Computed values

interstitial H near the interface of SiO2 on relaxed Si0.25Ge0.75(001), on the a-SiO2 side, 5.7 Å from interface 2, bonds: 1 O at charge +1, 1 Si at charge -1 by HSE06 (remark: one site in one model; shallow levels aren't counted; its depth differs with its charge) -> stable charge with the Fermi level at the VBM of Si0.25Ge0.75 1 e, stable charge with the Fermi level at the CBM of Si0.25Ge0.75 -1 e